PBEsol run on (1 0 0)-oriented tetragonal Cs2SbOF5 surface (space group I4mm, no. 107), 6.3 Å thick film finished: VBM depth below vacuum = 6.1 eV
HSE06 run on monoclinic LaBiO2Se (space group P2_1/m, no. 11) finished: ΔH_f = -2.1 eV per atom
r²SCAN run on monoclinic Al5GaN2P3As (space group Cm, no. 8) finished: ΔH_f = -0.7 eV per atom
LDA run on cubic tin telluride, Se_{Sn} center, substituted fraction x = 1/16 (remark: doubtful: it includes the strain energy of another functional's geometry) finished: substitution energy E_sub = 1.3 eV
HSE06 run on (0 1 0)-oriented monoclinic LiMgCl2Br surface (space group P2_1/m, no. 11), 5.6 Å thick film finished: VBM depth below vacuum = 7.9 eV
PBEsol run on trigonal PbB2O3F2 (space group P31m, no. 157) (remark: doubtful: it includes the strain energy of another functional's geometry) finished: ΔH_f = -2.5 eV per atom
r²SCAN+rVV10 run on tetragonal intermetallic Ta3Sn (space group P4/mmm, no. 123), Bi_{Sn} center, substituted fraction x = 1/8 finished: near-Fermi-level density of states (DOS, window half-width ≈ 0.4 eV) = 0.654 states/eV per atom
LDA run on Sb6S4Se2Te3 (space group Cm), sheet, 1 layer finished: electron effective mass = 0.12 mₑ
HSE06 run on (0 1 0)-oriented orthorhombic barium gold tin sulfide BaAu2SnS4 surface (space group I222, no. 23), 3.8 Å thick film finished: calculated bandgap energy = 2.9 eV
PBEsol run on cubic antiperovskite copper palladium nitride, As_{N} center, substituted fraction x = 1/7 finished: near-Fermi-level density of states (DOS, window half-width ≈ 0.4 eV) = 0.138 states/eV per atom
LDA run on intermetallic CaGaAl2, slab model of the (001) surface, ca. 11 Å thick, in the ordered crystal's own setting, outermost Al sites occupied by Mg (remark: doubtful) finished: near-Fermi-level density of states (DOS, window half-width ≈ 0.2 eV) = 0.359 states/eV per atom
r²SCAN+D3(BJ)-ATM run on Ca3V2O8 (space group C2/m), W substituting for V, 1 in 8 (remark: doubtful: it includes the strain energy of another functional's geometry) finished: substitution energy E_sub = 2.5 eV
r²SCAN+D3(BJ)-ATM run on monoclinic ordered Sc0.5Al0.5N (space group P2/m, no. 10), neutral H_{i} center, relative to the pure elements, supercell of 24 atoms (remark: doubtful: it includes the strain energy of another functional's geometry) finished: defect formation energy = 2.1 eV
PBEsol run on cubic intermetallic TiFe4Au (space group F-43m, no. 216), neutral Va_{Ti} center, periodic cell with 24 atoms (remark: doubtful) finished: average outward displacement of the defect's nearest neighbors = -0.009 angstrom, largest atomic shift in the host crystal = 0.042 angstrom
r²SCAN run on monoclinic intermetallic Li8Pb3 (space group C2/m, no. 12), Cd_{Pb} center (14-fold site), substituted fraction x = 1/9 finished: substitution energy E_sub = 0.6 eV
r²SCAN run on rhodium niobium oxide RhNbO4, slab model of the (001) surface, thickness t ≈ 13 Å (ordered-cell indices) finished: calculated bandgap energy = 0.5 eV
BEEF-vdW run on (0 0 1)-oriented monoclinic Sr2O5I surface (space group C2, no. 5), 5.6 Å thick film finished: workfunction = 3.8 eV
r²SCAN+SOC run on (10-10)-oriented hexagonal magnesium copper antimonide MgCuSb surface (space group P6_3mc, no. 186), 7.5 Å thick film finished: near-Fermi-level density of states (DOS, window half-width ≈ 0.2 eV) = 0.185 states/eV per atom
HSE12s run on (0 1 0)-oriented monoclinic CsSnF2Br surface (space group Cm, no. 8), 10.7 Å thick film finished: calculated minimum direct band gap = 4.040 eV
HSE06 run on orthorhombic molybdenum tin selenide MoSnSe4 (space group Pmmn, no. 59) finished: near-Fermi-level density of states (DOS, window half-width ≈ 0.4 eV) = 0.284 states/eV per atom
PBEsol run on ruthenium cobalt nickel silicide Ru2Co2NiSi10, slab model of the (110) surface, ca. 9 Å thick, in the ordered crystal's own setting, outermost Co sites occupied by V finished: mean distance to the closest neighbouring atom = 2.329 angstrom, thickness t measured between outermost atomic centres = 8.940 angstrom, minimum distance d_min from a substitution site to any atom in the rest of the slab = 2.393 angstrom
HSE06 run on tetragonal intermetallic Pd9NiIn2 (space group P4/mmm, no. 123), Cu_{Pd} center (site 3 of 4), substituted fraction x = 1/18 (remark: doubtful) finished: spin polarization near the Fermi level = -29.33 %, M_tot per cell = 4.066 μ_B, maximum atom-resolved spin moment = 1.071 μ_B
HSE06 run on monoclinic indium gallium aluminum arsenide In3Ga2AlAs6 (space group C2, no. 5), Cd_{In} center (site 1 of 2), with 11.1% cadmium finished: calculated widest band gap in the vicinity of the Fermi level = 0.831 eV, calculated HOMO-LUMO gap = 0.000 eV
PET-MAD-S 1.6 (machine-learned potential) run on (1 1 0)-oriented cubic intermetallic Rh2CuAl surface (space group Fm-3m, no. 225), 4.2 Å thick film finished: surface energy γ = 2.2 J/m²
PET-OMat-S (machine-learned potential) run on trigonal titanium tin platinum selenide TiSnPt2Se8 (space group P3m1, no. 156), neutral Va_{Se} center (site 1 of 8), relative to the pure elements, supercell of 36 atoms (remark: doubtful: it includes the strain energy of another functional's geometry) finished: defect formation energy = 1.5 eV
r²SCAN run on rhombohedral magnesium lanthanum cobalt oxide MgLa2CoO6 (space group R-3, no. 148) finished: maximum atom-resolved spin moment = 0.855 μ_B
r²SCAN run on PbBrI (space group Pnma), (110) surface, 10.0 Å film finished: surface energy γ = 0.2 J/m²
HSE06 run on Mg2V3O8 (space group C2/m) finished: magnetization M = 0.1 Bohr magnetons per atom
LAK run on theta-Al2Cu (space group I4/mcm), Ta substituting for Cu, 25% Ta finished: near-Fermi-level density of states (DOS, window half-width ≈ 0.4 eV) = 0.350 states/eV per atom
PBEsol run on cubic intermetallic Ti6Rh7Al16 (space group Fm-3m, no. 225), Ge_{Al} center (9-fold site), substituted fraction x = 1/16 finished: substitution energy E_sub = -0.2 eV
PBEsol run on trigonal intermetallic La2Pd6Al (space group P-3m1, no. 164) finished: cell volume per atom = 18 A^3/atom
HSE06 run on A15 Ta3Au (space group Pm-3n), Lu substituting for Au, 1 in 8 finished: near-Fermi-level density of states (DOS, window half-width ≈ 0.4 eV) = 0.799 states/eV per atom